compound  system  theory  remark  average bond length for the stretching mode [Å]
α-cristobalite SiO2(101) with 4.9 NH2 per nm²  band of the C-C stretch of CH3 bonded to C (mixed with the N-C stretch of CH3 bonded to N; 2 modes per cell) at the reacting site after the step N-H* + Hf(NEtMe)4 → N-Hf(NEtMe)3* + HNEtMe, 1.6 nm² cell  rev-vdW-DF2  one of several forms of this termination; the product may have lower forms  1.526
otherwise H-terminated Si(110)  band of the symmetric Si-H stretch of SiH3 bonded to Si (one mode per cell) at the reacting site before the step Si2H5* → SiH* + SiH4(g) (at two bonded surface atoms (Si-Si2H5 and Si-H)), 1.3 nm² per periodic cell  rev-vdW-DF2  -  1.496